r²SCAN run on Ag6GeO4(SeO4) (space group I41/amd) finished: vibrational Helmholtz energy A_vib at 50 K = 52 meV atom⁻¹, vibrational Helmholtz energy A_vib at 100 K = 48 meV atom⁻¹, vibrational Helmholtz energy A_vib at 200 K = 31 meV atom⁻¹, vibrational Helmholtz energy A_vib at 298 K = 4 meV atom⁻¹, vibrational Helmholtz energy A_vib at 600 K = -115 meV atom⁻¹, vibrational Helmholtz energy A_vib at 1000 K = -329 meV atom⁻¹
r2SCAN+U run on Mn2Ti3O8 (space group C2/m) finished: vibrational Helmholtz energy A_vib at 50 K = 68 meV atom⁻¹, vibrational Helmholtz energy A_vib at 100 K = 66 meV atom⁻¹, vibrational Helmholtz energy A_vib at 200 K = 58 meV atom⁻¹, vibrational Helmholtz energy A_vib at 298 K = 43 meV atom⁻¹, vibrational Helmholtz energy A_vib at 600 K = -39 meV atom⁻¹, vibrational Helmholtz energy A_vib at 1000 K = -204 meV atom⁻¹